Calculated properties

## BaCdBiCl (P4/nmm)
PBEsol results
bulk modulus: 33 GPa

## InGaAl4Sb2As4 (C2/m)
PET-OMat-S (machine-learned potential) results
remark: without LO-TO splitting
highest zone-center phonon: 270 cm-1

## BaLa5Te8 (I-4)
r2SCAN results
density: 6.495 g/cm³
mean distance to the nearest neighbour: 3.273 Å
lattice constant a: 9.838 Å
lattice constant c: 9.789 Å
mean distance from the Te site to its 9 nearest neighbours: 3.516 Å

## MgZn5S6 (C222), -3% uniaxial deformation along [001]
WC results
electron effective mass: 0.18 m_e

## CO2-III (Cmce), at 6 GPa
mBJ results
hole mass (harmonic mean over directions): 2.774 m_e

## Sr2CaSn3O9 (Pm)
PBEsol results
volume: 13.0 Å³/atom

## MgV5O12 (C2), -2% uniaxial deformation along [100]
HSE12s results
calculated band gap: 1.66 eV

## Lu6Se5 (C2/m)
HSE06 results
formation energy: -1.56 eV/atom

## Ni3AgIn5 (I-4m2)
PET-OMat-S (machine-learned potential) results
volume: 19.7 Å³/atom

## Ru4AgPt3Al8 (I4/mmm)
PET-OMat-S (machine-learned potential) results
formation energy: -0.78 eV/atom

## Ni3Au3Ga2 (Pmmm)
HSE06 results
formation energy: -0.17 eV/atom

## Pt4Cu3Ag2 (Imm2)
r2SCAN results
remark: doubtful: it includes the strain energy of another functional's geometry
formation energy: -0.02 eV/atom

## Hg3HfSe2Br6 (P21/c), applied [100]–[010] shear of +1.12%
AM05 results
calculated band gap: 2.08 eV

## Co3AgAl4 (P3m1)
PBEsol+DMFT results
calculated band gap: 0.00 eV

## Mo3Rh2Cu3 (R32)
r2SCAN results
formation energy: 0.17 eV/atom

## BeCdGeO4 (I-4)
r2SCAN results
calculated band gap: 3.08 eV

## ZnHfN2 (P3m1)
RPA@r2SCAN results
formation energy: -1.10 eV/atom

## Mg4In4Sn (Cm), keeping the Mg4In4Ga lattice
PBEsol results
density of states within about 0.2 eV of the Fermi level: 0.397 states/eV per atom

## NbPtS2TeSe (P1), P1-type order, 60% pairs of dissimilar atoms
LDA results
remark: doubtful: it includes the strain energy of another functional's geometry
energy relative to the P1 order with 80% unlike pairs: 2.280 meV/atom

## TiTaSe4 (C2/m)
r2SCAN+rVV10 results
calculated band gap: 0.00 eV

## CrHf2Pd (Fm-3m)
PET-OMat-S (machine-learned potential) results
longitudinal speed of sound in a polycrystal: 4.153 km/s
transverse speed of sound in a polycrystal: 1.949 km/s
elastic Debye temperature: 253.1 K

## Cd3Hg2Zn3S8 (P3m1), -1.5% uniaxial deformation along [0001]
TASK results
calculated smallest direct gap: 1.871 eV

## CdZn7 (Fm-3m)
MACE-MPA-0 (machine-learned potential) results
lowest optical phonon at the zone centre (negative if imaginary): 47.09 cm⁻¹

## RaMnSeO6 (P312), at 6 GPa
BEEF-vdW results
volume: 13.9 Å³/atom

## Sn2Pt2S3Se5 (Pm)
HSE06 results
calculated band gap: 0.86 eV

## Ca2MnO3 (Immm), +1.2% uniaxial deformation along [010]
r2SCAN results
remark: doubtful
hole mass (harmonic mean over directions): 5.585 m_e

## NaCaIrH6 (P42/mmc)
optB88-vdW results
energy relative to the F-43m order: 6.052 meV/atom

## alpha-cristobalite SiO2, applied [001]–[110] shear of +1.5%
DD-RSH-CAM results
calculated band gap: 10.83 eV
measured: unstrained SiO2 (phase not stated): band gap 8.95 eV

## Ta2IrAl3 (P63/mmc)
PBEsol results
density of states within about 0.4 eV of the Fermi level: 0.513 states/eV per atom

## SnGe2Si2 (Imm2), +4.5% uniaxial deformation along [100]
PET-OMat-S (machine-learned potential) results
volume: 25.2 Å³/atom

## Ga2CS (I-42d)
HSE06 results
volume: 15.8 Å³/atom

## HfCoGa2 (Cmcm), -1% biaxial strain in the (100) plane
N12 results
density of states within about 0.2 eV of the Fermi level: 0.488 states/eV per atom